First-principles data

When In₆ScEu (P4/mmm) is calculated with r2SCAN, the worst-axis ρ0λ is 17.9 ×10⁻¹⁶ Ω m².

We ran r2SCAN on Rh₄Zr₃Y (R-3m) and found that its worst-axis ρ0λ is 21.7 ×10⁻¹⁶ Ω m².

We ran r2SCAN on Al₃Cu₂Mn₂ (Cmmm) and found that its worst-axis ρ0λ is 32.3 ×10⁻¹⁶ Ω m².

When NiRuAs (P21/m) is calculated with r2SCAN, the worst-axis ρ0λ is 49.7 ×10⁻¹⁶ Ω m².

When Sc₃MgCa₃Se₈ (R-3m) is calculated with r2SCAN, the worst-axis ρ0λ is 44.7 ×10⁻¹⁶ Ω m².

We ran r2SCAN on Hf6O (P-31m) and found that its worst-axis ρ0λ is 31.6 ×10⁻¹⁶ Ω m².

When GaInHf₄P₂ (P-6m2) is calculated with r2SCAN, the worst-axis ρ0λ is 34.6 ×10⁻¹⁶ Ω m².

When Zn₆AgIr (Pmm2) is calculated with r2SCAN, the worst-axis ρ0λ is 22.1 ×10⁻¹⁶ Ω m².

We ran r2SCAN on Ga₂Ir₂Co₂MnTi (P-4m2) and found that its worst-axis ρ0λ is 44.6 ×10⁻¹⁶ Ω m² and its spin polarization of the current is 60 %.

When NiCoY₂Si₄ (Amm2) is calculated with r2SCAN, the worst-axis ρ0λ is 42.5 ×10⁻¹⁶ Ω m².

When AuZrB (Cmcm) is calculated with r2SCAN, the worst-axis ρ0λ is 54.1 ×10⁻¹⁶ Ω m².

When Zn₂Ti₅C₃ (R-3m) is calculated with r2SCAN, the worst-axis ρ0λ is 72.9 ×10⁻¹⁶ Ω m².

When Ni6ZnAl (P4/mmm) is calculated with r2SCAN, the worst-axis ρ0λ is 10.4 ×10⁻¹⁶ Ω m² and the spin polarization of the current is 4 %.

We ran r2SCAN on In₄AuPd₃Ba₂ (P-4m2) and found that its worst-axis ρ0λ is 29.1 ×10⁻¹⁶ Ω m².

We ran r2SCAN on Zn₆Au₃La₂ (P-62m) and found that its worst-axis ρ0λ is 27.5 ×10⁻¹⁶ Ω m².

When In₂Ba₂Sb₃ (C2/m) is calculated with r2SCAN+rVV10, the worst-axis ρ0λ is 331 ×10⁻¹⁶ Ω m².